First-principles data

rev-vdW-DF2//r²SCAN+rVV10 run on clean tungsten (110) surface, H2 adsorbed on a full inhibitor layer of ethanethiol (bound by EtSH → C2H5S* + ½ H2; 6.1 per nm²), 1.48 nm² supercell (remark: r2SCAN+rVV10 missed its lab check on layers' densities and losses) finished: energy of molecular adsorption, with negative values meaning bound = -0.04 eV
optB88-vdW//r²SCAN+rVV10 run on bare TiN(100), reaction [C11H19O2]* + Ru(EtCp)2 → EtCp* + [C11H19O2]Ru(EtCp)* (Ru(EtCp)2 = bis(ethylcyclopentadienyl)ruthenium) at a full inhibitor layer of 2,2,6,6-tetramethyl-3,5-heptanedione (enol) (bound by Hthd → C11H19O2* + ½ H2; 1.7 per nm²), 1.78 nm² cell (remark: not checked against measurements; from a constrained structure, not a true saddle; its electronic state is in doubt) finished: apparent activation energy relative to the separated reactants = 5.40 eV, barrier height measured from the adsorbed state = 6.30 eV
transition-state theory on optB88-vdW//r²SCAN+rVV10 run on bare a-HfO2, MoF6 adsorbed, supercell area 1.19 nm², p_gas = 10 Pa (remark: not checked against measurements; a lower, reacted state exists; includes a rearrangement of the surface; one patch of a glass that a learned potential made) finished: log₁₀ of the equilibrium fractional surface coverage of the undissociated molecule at 250 °C, reactions excluded = 0.0
r²SCAN+rVV10 run on amorphous SiO2 with 4.1 OH per nm², reaction C10H23Si* + H2O → C10H24OSi + H* at a full inhibitor layer of (dimethylamino)dimethyl(octyl)silane (bound by SiMe2(nOct)(NMe2) + H* → SiC10H23* + C2H7N; 2.8 per nm²), 1.45 nm² cell (remark: one patch of a glass that a learned potential made; the reference surface relaxed to a lower form; the slab has a lower form) finished: product-state length of the newly formed H–O bond = 0.97 Å
transition-state theory on rev-vdW-DF2//r²SCAN+rVV10 run on clean ruthenium (0001) surface, reaction RuO4 → RuO3* + O* at a full inhibitor layer of benzenethiol (bound by PhSH → C6H5S* + ½ H2; 1.9 per nm²), supercell area 1.57 nm², p_gas = 10 Pa (remark: not checked against measurements; an unconfirmed saddle; its electronic state is in doubt; the inhibitors move aside, over an unknown barrier; with estimated vibrations) finished: log10 of the net rate per site in s⁻¹ at 150 °C, ignoring competing reactions = 4.3, log10 of the net rate per site in s⁻¹ at 250 °C, ignoring competing reactions = 4.3, log10 of the net rate per site in s⁻¹ at 350 °C, ignoring competing reactions = 4.2
r²SCAN+rVV10 run on clean copper (110) surface, reaction RuO4 → RuO3* + O*, 1.08 nm² supercell finished: q_Bader of the reacting Ru atom at the transition state = 1.45 e, q_Bader of the reacting O atom at the transition state = -1.06 e